Task: estimate the r²SCAN result for a pair of substitutional ruthenium (replacing molybdenum) and interstitial hydrogen atoms in molybdenum in #229 (108-site cell, d_pair = 2.85 Å, 2 host neighbors in common, CN(H–Mo) = 4).
Answer: shortest H-Mo distance 1.83 Å

Q: What does r²SCAN give for Au on Si's site next to Bi on Si's site in diamond cubic Si in Fd-3m (net spin 3 μB at charge +1 and 2 μB at charge 0, in a metastable form at charge 0) (remark: the spin is unsure; this method missed its lab check)?
A: The transition level above valence band (+1/0) is 0.07 eV and the transition level below conduction band (+1/0) is 0.70 eV.

Q: What does r²SCAN on HSE06 geometries give for F on C's site next to Si on C's site in 4H-SiC in P63mc (4H polytype, charge 0, spin 1/2, on the quasi-cubic site of C and the quasi-cubic site of C, about C1 symmetry, nucleus: C with 4 Si at 1.86 to 1.91 Å, 1.86 Å from the atom with the most spin) (remark: in a test radical the isotropic part was over 25% off the all-electron value)?
A: The isotropic ¹³C hyperfine coupling a is 48.6 MHz and the axial ¹³C hyperfine coupling b (A∥ = a + 2b) is 4.44 MHz.

Task: estimate the HSE06 on r²SCAN geometries result for an In atom (with a share of the trapped electrons; neighbours O at 2.08, 2.10, 2.17 and 2.27 Å; nearest metal In at 2.77 Å; 3.09 Å from the defect) at interstitial H (charge -1; as a hydroxyl; nearest metals Zn at 2.4 Å, Zn at 2.5 Å, In at 2.7 Å, In at 2.8 Å and In at 3.0 Å) in amorphous indium zinc oxide with an atomic In:Zn ratio of 2:1 (remark: such values missed their lab check, which had only other elements; a learned potential made the glass; metals trap two of the electrons, and in HSE06 such forms are almost never as stable as charge +1; includes a lasting rearrangement of the glass).
Answer: quadrupole coupling C_Q of ¹¹⁵In 148 MHz and field-gradient asymmetry η 0.13

Task: estimate the RPBE result for beryllium telluride in #216 (shear plane (111), shear direction [-1-12], remaining stresses zero).
Answer: true shear stress (at 21% shear strain) 7.94 GPa, true shear stress (at 24.5% shear strain) 9.00 GPa, true shear stress (at 28% shear strain) 9.67 GPa, true shear stress (at 29% shear strain) 9.69 GPa, true shear stress (at 29.8% shear strain) 9.67 GPa and true shear stress (at 30.6% shear strain) 9.52 GPa

Q: What does G0W0@ωB97X-D3(BJ)//ωB97X-D3(BJ) give for gaseous InCl(NEtMe) (name: chloro(ethylmethylamido)indium) (remark: not checked against measurements)?
A: The binding energy of occupied level 19 (counted from the highest, with levels of like energy grouped) is 19.6 eV, the binding energy of occupied level 20 (counted from the highest, with levels of like energy grouped) is 20.0 eV, the binding energy of occupied level 21 (counted from the highest, with levels of like energy grouped) is 22.0 eV, the binding energy of occupied level 22 (counted from the highest, with levels of like energy grouped) is 22.8 eV, the binding energy of occupied level 23 (counted from the highest, with levels of like energy grouped) is 23.8 eV and the binding energy of occupied level 24 (counted from the highest, with levels of like energy grouped) is 24.1 eV.

Q: What does r²SCAN+rVV10 give for one triplet O2 molecule in non-crystalline Zr2Al2O7 (at one cell's bottleneck, in a ring of 3 Al, 3 Zr and 6 O atoms, centred 0.66 Å from the nearest atom of the undisturbed glass, closest contact O to Zr 2.18 Å, at the transition state) (remark: a learned potential made the glass; bonds of the glass change; the search can miss sites where the gas takes an electron or reacts; for the intact gas, which may also react with the glass)?
A: The Bader charge of the molecule is -0.29 e, the share of the free molecule's spin that stays on it is 0.84, the bond length in the molecule is 1.273 Å, the largest displacement of an atom of the glass is 2.19 Å, the strain energy of the glass is 2.19 eV and the strain energy that stays once the gas is removed is 0.82 eV.

Task: estimate the PBEsol on rescaled r²SCAN geometries result for a free-standing 0.43 nm diameter [110] nanowire of HfN in Fm-3m (4 atoms per repeat, as Hf2N2) (remark: another spin state competes).
Answer: largest atomic magnetic moment 0.33 μB, lowest atomic magnetic moment (negative if opposed to the largest) -0.33 μB and net sum of the atomic magnetic moments (per 4-atom cell) 0.00 μB

Task: estimate the rev-vdW-DF2//r²SCAN+rVV10 result for the etch step HBr(g) → Br (on 1 Ga) + H (on 1 OH) (HBr splitting its H-Br bond, starting over Ga and O) on hydroxylated β-Ga2O3(010), with 5.8 terminal OH and 5.8 bridging OH per nm² (1.37 nm² cell) (remark: not checked against measurements).
Answer: adsorption energy before reaction (negative if bound) -0.36 eV

Task: estimate the PBE0-D3(BJ)/SMD//B3LYP-D4 result for the aqueous cleavage of the Si-C bond of SiF3-C6H5 (a cluster model of a low-k film, as made or after a plasma) by water (microsolvated by 3 additional waters, in pure water, associative channel) (remark: this method missed its lab check; the change with temperature is unreliable).
Answer: log10 of the Eyring rate per bond in s⁻¹ (80 °C, in pure water) -5.6 and log10 of the Eyring rate per bond in s⁻¹ (160 °C, in pure water) -3.7

Q: What does r²SCAN give for an O atom (bonded to 2 Ga; 2.80 Å from the defect) at an O vacancy with one H 2.2 Å away (charge -1; as H on metal; the missing O was bonded to 1 Ga and 3 Zn; the metals nearest to the vacant site are Ga at 1.5 Å, Zn at 1.7 Å, Zn at 1.8 Å, Zn at 2.0 Å and Ga at 3.3 Å) in amorphous gallium zinc oxide with an atomic Ga:Zn ratio of 1:1 (remark: not checked against measurements; a learned potential made the glass; metals trap two of the electrons; without the cell's charged background, about 0.2 eV higher per unit of positive charge; with the core hole its sign may differ)?
A: The initial-state O 1s binding-energy shift (relative to its element's mean in the defect-free film) is -0.77 eV and the initial-state O 1s binding-energy shift (relative to the same atom without the defect) is -0.21 eV.

Task: estimate the r²SCAN+rVV10//rev-vdW-DF2 result for the reaction Ru(C6H6)(chd)* → Ru(C6H6)* + chd* on Al/Ru-terminated RuAl(110) (chd: 1,3-cyclohexadiene) (remark: this method puts whole depositions too far uphill; the slab's lower magnetic state isn't used).
Answer: reaction energy (each species adsorbed separately) -2.59 eV

Q: What does r²SCAN give for amorphous indium silicon zinc oxide (In:Si:Zn = 3:1:2 in atomic ratio) with interstitial hydrogen (E_F = E_C, 18 sampled sites capable of trapping electrons) (remark: a learned potential made the glass; not checked against measurements)?
A: The share of sites whose stable charge is +1 is 100 %.

Task: estimate the HSE06 on r²SCAN geometries result for an O atom (bonded to 3 In and 1 Ga; 3.05 Å from the defect) at an O vacancy (charge 0; the missing O was bonded to 2 In and 2 Ga; nearest metals Ga at 1.6 Å, In at 2.1 Å, Ga at 2.2 Å, In at 2.4 Å and Ga at 3.4 Å) in amorphous indium gallium oxide with an atomic In:Ga ratio of 2:1 (remark: such values missed their lab check; a learned potential made the glass; the structure isn't a minimum in HSE06; the sign means little, as η is near 1).
Answer: quadrupole coupling C_Q of ¹⁷O -2.88 MHz

Task: estimate the HSE06 result for the Li_Ge defect in zinc-blende GeSi (each chemical potential set to the energy per atom of the pure element) (remark: not checked against measurements).
Answer: formation energy with Fermi level at valence band top (charge +1) 2.93 eV

Task: estimate the HSE06 result for W on Hf's site in HfO2 in Pca21 (charge -3, spin 1/2, about C1 symmetry, nucleus: Hf with 7 O at 2.05 to 2.25 Å, 3.62 Å from the atom with the most spin) (remark: hardly checked against measurements for such a metal; the electron may be partly the host's own; the isotropic part lacks core polarization).
Answer: principal ¹⁷⁷Hf hyperfine value (smallest in size) 9.75 MHz, principal ¹⁷⁷Hf hyperfine value (middle in size) 9.93 MHz and principal ¹⁷⁷Hf hyperfine value (largest in size) 10.9 MHz